Calculated properties

Q: What does hybrid DFT (HSE06) give for AgCdAsO$_{4}$ [Fdd2, no. 43]?
A: The theoretical band gap is 2.1 eV.

Q: What does DFT (r2SCAN) give for Sr$_{2}$(CN$_{2}$)Br$_{2}$ [C2/m, no. 12]?
A: The quadrupole coupling size (Br) is 14.0 MHz and the highest NQR line (Br) is 7.48 MHz.